Formula, Space group, System, Theory, Remark, Result, experiment
InGaAl3P5, Imm2, -, GFN1-xTB (tight binding), -, modulus of rigidity (Hill average) 34.08 GPa; VRH Young's modulus 88.11 GPa, -
FeCoNiPt, P4/mmm, -, MACE-MPA-0 (machine-learned potential), -, modulus of rigidity (Hill average) 102.4 GPa; VRH Young's modulus 264.5 GPa; single-crystal elastic constant C11 293.4 GPa; single-crystal elastic constant C12 164.6 GPa; single-crystal elastic constant C13 165.9 GPa; single-crystal elastic constant C33 325.8 GPa, -
ordered Ga0.5Al1.5Se3, R-3, -, SevenNet-l3i5 (machine-learned potential), -, modulus of rigidity (Hill average) 21.95 GPa; VRH Young's modulus 57.64 GPa; single-crystal elastic constant C11 106.3 GPa; single-crystal elastic constant C12 48.88 GPa; single-crystal elastic constant C13 25.00 GPa; single-crystal elastic constant C33 70.70 GPa, -
Na2TaNbO6, P4/mmm, -, LDA, -, modulus of rigidity (Hill average) 115.3 GPa; VRH Young's modulus 293.1 GPa; single-crystal elastic constant C11 484.6 GPa; single-crystal elastic constant C12 76.76 GPa; single-crystal elastic constant C13 76.74 GPa, -
MgPt4Sn, F-43m, -, SevenNet-0 (machine-learned potential), -, modulus of rigidity (Hill average) 18.20 GPa; VRH Young's modulus 52.62 GPa; single-crystal elastic constant C11 171.0 GPa; single-crystal elastic constant C12 155.8 GPa; single-crystal elastic constant C44 32.20 GPa, -
Hf5Zr3N8, Cm, -, PET-OMAD-S (machine-learned potential), -, modulus of rigidity (Hill average) 146.0 GPa; VRH Young's modulus 368.4 GPa; νH 0.261; polycrystalline longitudinal sound velocity 6.265 km s⁻¹; polycrystalline shear wave velocity 3.562 km s⁻¹; Debye temperature from elastic constants 521.9 K, -
ordered Zn0.25Hg0.75Se, P-43m, -, Stillinger-Weber (force field), -, modulus of rigidity (Hill average) 21.08 GPa; VRH Young's modulus 56.13 GPa; single-crystal elastic constant C11 77.01 GPa; single-crystal elastic constant C12 44.69 GPa; single-crystal elastic constant C44 25.19 GPa; νH 0.331, -
CdHgS2, Pmn21, on the lattice of CdHgSe2, PBE, -, modulus of rigidity (Hill average) 15.63 GPa; VRH Young's modulus 38.80 GPa; νH 0.241; polycrystalline longitudinal sound velocity 2.975 km s⁻¹; polycrystalline shear wave velocity 1.738 km s⁻¹; Debye temperature from elastic constants 184.2 K, -
Ac2ZnSn, Fm-3m, -, MACE-MPA-0 (machine-learned potential), -, modulus of rigidity (Hill average) 12.04 GPa; VRH Young's modulus 32.55 GPa; single-crystal elastic constant C11 46.82 GPa; single-crystal elastic constant C12 31.52 GPa; single-crystal elastic constant C44 16.32 GPa; νH 0.352, -
ScGa3Al2N6, Cm, -, PET-OMat-S (machine-learned potential), -, modulus of rigidity (Hill average) 89.29 GPa; VRH Young's modulus 227.3 GPa; νH 0.273; polycrystalline longitudinal sound velocity 7.896 km s⁻¹; polycrystalline shear wave velocity 4.411 km s⁻¹; Debye temperature from elastic constants 641.7 K, -
cubic ZrO2, Fm-3m, -, PBEsol, -, modulus of rigidity (Hill average) 110.3 GPa; VRH Young's modulus 289.1 GPa; single-crystal elastic constant C11 548.9 GPa; single-crystal elastic constant C12 107.2 GPa; single-crystal elastic constant C44 66.51 GPa, "Young's modulus = 200 GPa (cubic, ceramic, 293 K), C11 = 410 GPa (cubic, single crystal, Y2O3-stabilised, 4-20 wt% Y2O3), C12 = 110 GPa (cubic, single crystal), C44 = 60 GPa (cubic, single crystal, Y2O3-stabilised, 4-20 wt% Y2O3); ZrO2 (monoclinic, P21/c): shear modulus = 96 GPa (polycrystal, 298 K)"
Cu2CdGeTe4, I-4, -, PET-OMAD-S (machine-learned potential), -, modulus of rigidity (Hill average) 18.29 GPa; VRH Young's modulus 49.01 GPa; single-crystal elastic constant C11 66.23 GPa; single-crystal elastic constant C12 43.09 GPa; single-crystal elastic constant C13 43.69 GPa; single-crystal elastic constant C33 65.75 GPa, -
RuCo2PtSi8, P4/mmm, -, SevenNet-l3i5 (machine-learned potential), doubtful: it relaxed to a cell whose proportions differ from the given one's by over 8%, modulus of rigidity (Hill average) 33.26 GPa; VRH Young's modulus 93.48 GPa; single-crystal elastic constant C11 201.4 GPa; single-crystal elastic constant C12 127.6 GPa; single-crystal elastic constant C13 157.3 GPa; single-crystal elastic constant C33 204.2 GPa, -
Ta2CSi, R-3m, -, PET-MAD-S 1.6 (machine-learned potential), -, modulus of rigidity (Hill average) 81.54 GPa; VRH Young's modulus 216.2 GPa; single-crystal elastic constant C11 291.6 GPa; single-crystal elastic constant C12 133.1 GPa; single-crystal elastic constant C13 169.1 GPa; single-crystal elastic constant C33 355.4 GPa, -
Hf3ZrS6Se2, Cm, -, MACE-MPA-0+D3(BJ) (machine-learned potential), -, modulus of rigidity (Hill average) 25.28 GPa; VRH Young's modulus 62.36 GPa, -
Ga2NAs, P-4m2, -, PET-OMAD-S (machine-learned potential), -, modulus of rigidity (Hill average) 60.51 GPa; VRH Young's modulus 152.0 GPa; single-crystal elastic constant C11 211.5 GPa; single-crystal elastic constant C12 35.08 GPa; single-crystal elastic constant C13 66.15 GPa; single-crystal elastic constant C33 176.3 GPa, -
InAlSb2, R3m, -, PBE+D3, -, modulus of rigidity (Hill average) 24.54 GPa; VRH Young's modulus 62.43 GPa; single-crystal elastic constant C11 82.69 GPa; single-crystal elastic constant C12 29.34 GPa; single-crystal elastic constant C13 24.38 GPa, -
Ge2PbC3, P3m1, -, MACE-MPA-0 (machine-learned potential), doubtful: it relaxed to a cell whose proportions differ from the given one's by over 8%, modulus of rigidity (Hill average) 40.90 GPa; VRH Young's modulus 104.8 GPa; single-crystal elastic constant C11 192.6 GPa; single-crystal elastic constant C12 73.35 GPa; single-crystal elastic constant C13 35.17 GPa; single-crystal elastic constant C33 98.26 GPa, -
ScTaAg2Ga2, Pmc21, -, MACE-MPA-0 (machine-learned potential), -, modulus of rigidity (Hill average) 39.23 GPa; VRH Young's modulus 105.9 GPa; νH 0.350; polycrystalline longitudinal sound velocity 4.337 km s⁻¹; polycrystalline shear wave velocity 2.082 km s⁻¹; Debye temperature from elastic constants 267.1 K, -
CdHgZn2Te4, R3m, -, Stillinger-Weber (force field), -, modulus of rigidity (Hill average) 18.80 GPa; VRH Young's modulus 49.93 GPa; single-crystal elastic constant C11 80.80 GPa; single-crystal elastic constant C12 37.33 GPa; single-crystal elastic constant C13 31.84 GPa; single-crystal elastic constant C33 72.51 GPa, -
Ti4In2CN, P-3m1, -, MACE-MPA-0 (machine-learned potential), -, modulus of rigidity (Hill average) 81.41 GPa; VRH Young's modulus 205.5 GPa; single-crystal elastic constant C11 260.0 GPa; single-crystal elastic constant C12 94.56 GPa; single-crystal elastic constant C13 76.06 GPa; single-crystal elastic constant C33 282.2 GPa, -
SrScCu10, P6/mmm, -, SevenNet-0 (machine-learned potential), -, modulus of rigidity (Hill average) 34.70 GPa; VRH Young's modulus 93.56 GPa; single-crystal elastic constant C11 144.0 GPa; single-crystal elastic constant C12 78.82 GPa; single-crystal elastic constant C13 75.76 GPa; single-crystal elastic constant C33 179.0 GPa, -
NaCl-type LaS, -, -, PET-MAD-S 1.6 (machine-learned potential), -, modulus of rigidity (Hill average) 44.22 GPa; VRH Young's modulus 114.4 GPa; single-crystal elastic constant C11 197.2 GPa; single-crystal elastic constant C12 39.93 GPa; single-crystal elastic constant C44 29.48 GPa; νH 0.293, -
Be12Zr, I4/mmm, -, PET-OMat-S (machine-learned potential), -, modulus of rigidity (Hill average) 123.7 GPa; VRH Young's modulus 275.2 GPa; single-crystal elastic constant C11 340.0 GPa; single-crystal elastic constant C12 -12.60 GPa; single-crystal elastic constant C13 42.21 GPa; single-crystal elastic constant C33 243.2 GPa, -